With HSE06, we obtain for amorphous InGaZnO4 (cooled at 3 K/ps) (remark: a learned potential made the glass; not checked against measurements) a mean m*e (electron effective mass) of 0.260 mₑ.